{"compound": "CoGe (cobalt monogermanide)", "system": "(100)-oriented slab, about 11 Å thick, with Pd for the outermost Co", "method": "PBEsol", "mean nearest-neighbour (NN) spacing [Å]": 2.360, "vertical height h between the lowest and highest atoms [Å]": 10.45, "nearest-neighbor distance between a substituted site and the rest of the film [Å]": 2.425}
{"compound": "CaCdF4(100) slab", "space_group": "No. 12", "system": "18.7 Å film", "method": "PBEsol", "mean nearest-neighbour (NN) spacing [Å]": 2.328, "slab thickness between the outermost nuclei [Å]": 17.17, "shortest interatomic distance [Å]": 2.303}
{"compound": "CsNaF2", "space_group": "R-3m", "system": "(11-20) surface, 7.6 Å film", "method": "PBE", "mean nearest-neighbour (NN) spacing [Å]": 2.393, "slab thickness between the outermost nuclei [Å]": 7.208, "shortest interatomic distance [Å]": 2.210}
{"compound": "Ga3Te2Se", "space_group": "C2/m", "system": "sheet, 2 layers", "method": "PBE+D3(BJ)", "mean nearest-neighbour (NN) spacing [Å]": 2.526, "vertical height h between the lowest and highest atoms [Å]": 12.83, "average spacing between adjacent layers [Å]": 7.324}
{"compound": "InGaSb2", "space_group": "P3m1", "system": "(11-20) surface, 8.9 Å film", "method": "PBEsol", "mean nearest-neighbour (NN) spacing [Å]": 2.680, "slab thickness between the outermost nuclei [Å]": 7.538, "shortest interatomic distance [Å]": 2.614}
{"compound": "WTiN2", "space_group": "P-3m1", "system": "(11-20) surface, 8.6 Å film", "method": "PBE", "mean nearest-neighbour (NN) spacing [Å]": 2.074, "slab thickness between the outermost nuclei [Å]": 7.024, "shortest interatomic distance [Å]": 2.030}
{"compound": "Ag2CuSn(010) slab", "space_group": "No. 11", "system": "9.1 Å film", "method": "PBEsol", "mean nearest-neighbour (NN) spacing [Å]": 2.718, "slab thickness between the outermost nuclei [Å]": 7.106, "shortest interatomic distance [Å]": 2.639}
{"compound": "Pb2O3 (lead sesquioxide)", "space_group": "No. 63", "system": "(010) surface, 5.5 Å film", "method": "PBEsol", "mean nearest-neighbour (NN) spacing [Å]": 2.205, "slab thickness between the outermost nuclei [Å]": 4.755, "shortest interatomic distance [Å]": 2.183}
{"compound": "GeBiSbTe4", "space_group": "No. 160", "system": "2D form, 2 layers", "method": "rev-vdW-DF2", "mean nearest-neighbour (NN) spacing [Å]": 3.005, "vertical height h between the lowest and highest atoms [Å]": 25.18, "average spacing between adjacent layers [Å]": 14.00}
{"compound": "B1 aluminum nitride(001) slab", "system": "6.1 Å film", "method": "PBEsol", "mean nearest-neighbour (NN) spacing [Å]": 2.008, "slab thickness between the outermost nuclei [Å]": 4.129, "shortest interatomic distance [Å]": 1.994}
{"compound": "BaMg2Pb2(100) slab", "space_group": "No. 129", "system": "9.9 Å film", "method": "PBEsol", "mean nearest-neighbour (NN) spacing [Å]": 3.047, "slab thickness between the outermost nuclei [Å]": 7.906, "shortest interatomic distance [Å]": 2.820}
{"compound": "VPtNi(010) slab", "space_group": "No. 44", "system": "7.3 Å film", "method": "PBE", "mean nearest-neighbour (NN) spacing [Å]": 2.506, "slab thickness between the outermost nuclei [Å]": 5.518, "shortest interatomic distance [Å]": 2.477}
{"compound": "InAl3N4(010) slab", "space_group": "No. 8", "system": "6.4 Å film", "method": "PBEsol", "mean nearest-neighbour (NN) spacing [Å]": 1.862, "slab thickness between the outermost nuclei [Å]": 5.124, "shortest interatomic distance [Å]": 1.797}
{"compound": "HgZnSe2", "space_group": "P3m1", "system": "(11-20) surface, 4.2 Å film", "method": "PBE", "mean nearest-neighbour (NN) spacing [Å]": 2.455, "slab thickness between the outermost nuclei [Å]": 2.728, "shortest interatomic distance [Å]": 2.404}
{"compound": "MnTe (manganese telluride)", "system": "(110)-oriented slab, about 10 Å thick, with Cd for the outermost Mn", "method": "PBEsol", "mean nearest-neighbour (NN) spacing [Å]": 2.765, "vertical height h between the lowest and highest atoms [Å]": 8.496, "nearest-neighbor distance between a substituted site and the rest of the film [Å]": 2.800}
{"compound": "PdSeS(001) slab", "space_group": "No. 14", "system": "11.6 Å film", "method": "PBEsol", "mean nearest-neighbour (NN) spacing [Å]": 2.269, "slab thickness between the outermost nuclei [Å]": 10.59, "shortest interatomic distance [Å]": 2.061}
{"compound": "CaMgSi (calcium magnesium silicide)", "system": "(11-20)-oriented slab, about 9 Å thick (on the ordered crystal's own axes), with Cd for the outermost Mg", "method": "PBEsol", "mean nearest-neighbour (NN) spacing [Å]": 2.798, "vertical height h between the lowest and highest atoms [Å]": 7.630, "nearest-neighbor distance between a substituted site and the rest of the film [Å]": 2.679}
{"compound": "Pb2Sn4Se3Te3(110) slab", "space_group": "No. 10", "system": "3.8 Å film", "method": "PBEsol", "mean nearest-neighbour (NN) spacing [Å]": 2.762, "slab thickness between the outermost nuclei [Å]": 3.208, "shortest interatomic distance [Å]": 2.591}
{"compound": "BaCa2S3", "space_group": "P-3m1", "system": "(11-20) surface, 6.2 Å film", "method": "PBEsol", "mean nearest-neighbour (NN) spacing [Å]": 2.824, "slab thickness between the outermost nuclei [Å]": 4.467, "shortest interatomic distance [Å]": 2.720}
{"compound": "stannite copper cadmium germanium selenide(100) slab", "space_group": "No. 121", "system": "8.6 Å film", "method": "PBEsol", "mean nearest-neighbour (NN) spacing [Å]": 2.346, "slab thickness between the outermost nuclei [Å]": 8.725, "shortest interatomic distance [Å]": 2.236}
{"compound": "Sc2CO(11-20) slab", "space_group": "No. 187", "system": "3.8 Å film", "method": "PBEsol", "mean nearest-neighbour (NN) spacing [Å]": 2.087, "slab thickness between the outermost nuclei [Å]": 1.898, "shortest interatomic distance [Å]": 2.063}
{"compound": "HfTiRuCu(110) slab", "space_group": "No. 99", "system": "8.8 Å film", "method": "PBEsol", "mean nearest-neighbour (NN) spacing [Å]": 2.579, "slab thickness between the outermost nuclei [Å]": 6.847, "shortest interatomic distance [Å]": 2.519}
{"compound": "CoNiSi4(110) slab", "space_group": "No. 141", "system": "3.8 Å film", "method": "PBEsol", "mean nearest-neighbour (NN) spacing [Å]": 2.285, "slab thickness between the outermost nuclei [Å]": 2.067, "shortest interatomic distance [Å]": 2.272}
{"compound": "HfO2 (hafnium oxide)", "space_group": "No. 61", "system": "(001) surface, 15.3 Å film", "method": "PBE", "mean nearest-neighbour (NN) spacing [Å]": 2.058, "slab thickness between the outermost nuclei [Å]": 14.42, "shortest interatomic distance [Å]": 1.957}